DFT results

Formula	Case	Functional	Remark	Result
clean surface of InGaZnO4 in the amorphous phase	C atom (bonded to H, 2 C and Ru; one of 8 alike) of intact adsorbed Ru(EtCp)2, coverage 0.86 × 10¹⁴ cm⁻²	HSE06 ΔSCF on r²SCAN+rVV10 geometries	its lab check passed, but had no case like this; one small patch, and a learned potential made the glass; a bond of the surface opens	C 1s core ionization energy (relative to the vacuum level of the surface with no adsorbate, calibrated using one experimental peak) 291.31 eV
the gas-phase dissociative electron attachment e⁻ + Ge(OH)(dmap) → Ge(dmap)⁻ (rearranged) + OH	dmap: 1-dimethylamino-2-propoxo	B2GP-PLYP-D3(BJ)//ωB97X-D3(BJ)	not checked against measurements	thermodynamic threshold (T = 0 K) 4.46 eV